| Crystal | System | Theory | Remark | Base-10 logarithm of the reaction probability per incident gas molecule at 300 °C, if not blocked by the layer |
|---|---|---|---|---|
| reaction AlH3(N(CH3)3)* → AlH3* + N(CH3)3* on Mo(110) precovered with 2.9 (CH3)3CN per nm² | slab cell with a surface area of 1.75 nm² | harmonic transition-state theory on rev-vdW-DF2 | this method missed its lab check on clean surfaces' barriers; only an estimate, as no saddle converged; may be too fast, as any rise to the separated fragments isn't counted | 0.0 |
| CH3OH* → CH3O* + H* on ethylbenzene-precovered Ru(10-15) (1.8 molecules/nm²) | 1.69 nm² cell, PhEt: ethylbenzene | harmonic transition-state theory on optB88-vdW//rev-vdW-DF2 | the same calculation in rev-vdW-DF2 missed its lab check on clean surfaces' barriers; any barrier to entering the layer is left out | -0.2 |